First-principles data

At the HSE06 on r2SCAN geometries level, an O atom (bonded to 1 In and 3 Zn; 2.54 Å from the defect) at an O vacancy (charge +2; the missing O was bonded to 1 In and 3 Zn; nearest metals Zn at 2.1 Å, In at 2.2 Å, Zn at 2.7 Å, Zn at 2.8 Å and Ga at 3.3 Å) in amorphous InGaZnO4 of low density (5.53 g/cm³) (remark: such values missed their lab check; a learned potential made the glass) shows a NQCC C_Q for ¹⁷O of -3.62 MHz.